Task: estimate the PBE0-D3(BJ) on r²SCAN+rVV10 geometries result for the reaction Si-O + NH3 → Si-NH2 + H-O of one molecule with one Si-O bond in a-SiOCN containing 11 at.% H (Si40O40N18C10H14 cell) (representative scissile bond of 1.62 Å, attacked Si center bearing 3 O and 1 N, departing O 2-fold coordinated by Si with a bond angle of 120°) (remark: the glass is a bond-switching model; the attacked bond doesn't fully break).
Answer: calculated gamma-point energy gap of the simulation cell at the TS geometry 6.22 eV and calculated E_g (supercell, Γ, product state) 6.42 eV

Task: estimate the scalar-relativistic PBE0 result for an isolated neutral Br–Tc atom pair (zero of energy at infinitely separated atoms, lowest electronic state obtained) (remark: not checked against measurements).
Answer: interatomic potential energy U(r) at r = 2.2 Å -3.085 eV

Q: What does ωB97X-D3(BJ) give for the reactant complex of the gas-phase reaction MoH2Cp2 + SiCl(OSiH3)3 → MoH2CpCl + Si(OSiH3)3(cyclo[CHCHCHCHCH]) (singlet; second reactant: a molecular model of a chloride; surface modeled: silica)?
A: The d(Si–C) for the bond formed by the reaction is 4.29 Å and the Mayer bond order for the silicon–carbon bond established in the course of the reaction is 0.00.

Task: estimate the r²SCAN+rVV10 result for the etch step F2(g) → 2 F (near the surface, with no covalent bond to it), with none of the surface's bonds parted, where F isn't free, but shares its unpaired electron with O, 2.0 Å away (the first reaction of F2 near the Si-O back bond of (*O)SiF3; once the site has reacted with 2 HF) on α-cristobalite SiO2(101) with an F coverage of 4.9 nm⁻² (periodic surface cell, 1.63 nm² in area) (remark: its electronic state is in doubt).
Answer: q_TS(Si) of the reacting atom (Bader) 3.39 e and q_TS(O) of the reacting atom (Bader) -1.67 e

Task: estimate the ωB97M-V/C-PCM//B3LYP-D4 result for acid hydrolysis of the Si–O bond in the low-k organosilicate cluster model Si(OSiH3)(CH3)2-OSiH3 by aqueous H3O⁺ (3 extra explicit H2O, [etchant] = 1 M, associative pathway) (remark: this method missed its lab check; probably too high, as the hydronium must stay beside the bond).
Answer: Gibbs free energy of association of the separated reactants into the reactant complex at 25 °C 40.4 kJ/mol, activation free energy ΔG‡ from the isolated reactants to TS1 at 25 °C (H transfer with formation of the Si-O bond) 90.3 kJ/mol, ΔG(separated reactants → intermediate adduct) at 25 °C 80.8 kJ/mol and ΔG of the product complex vs. separated reactants (25 °C) 60.5 kJ/mol

Task: estimate the ωB97M-V//ωB97X-D3(BJ) result for the ionizing electron–InH3(AsH3) collision producing InH3 + AsH3⁺ + 2e in the gas phase (remark: not checked against measurements).
Answer: thermodynamic threshold energy at 0 K 10.00 eV

Task: estimate the r²SCAN with HSE06 band edges result for erbium replacing hafnium (Er_Hf) in monoclinic HfO2 (No. 14) (each chemical potential set to the energy per atom of the pure element) (remark: the guest's 4f shell is frozen; not checked against measurements).
Answer: midgap formation energy 0.91 eV and equilibrium charge state for a mid-gap Fermi level -1 e

Q: What does HSE06 give for an O vacancy near an interface of the HfO2/SiO2/Si(001) stack (bottom Si(001)/a-SiO2 interface #4, 2.2 Å into the a-SiO2, site bonded to 2 Si) (remark: one site in one model; shallow levels aren't counted)?
A: The q for all E_F within the Si band gap is 0.00 e.